Simulation summary

Within r2SCAN+rVV10, the band of the O-H stretch of hydrogen-bonded OH bonded to Si (the higher in wavenumber of 2 such; one mode per cell) at the reacting site after the step O-H* + SiMe3(OEt) → O-SiMe2(OEt)* + CH4 on hydroxylated α-cristobalite SiO2(101) (single silanols, 4.9 OH/nm²) (simulation cell of 1.6 nm²) (remark: such values missed their lab check in r2SCAN+rVV10; the product may have lower forms; rough for a hydrogen-bonded group) is found to have an anharmonic frequency (Morse estimate) of 3330 cm-1.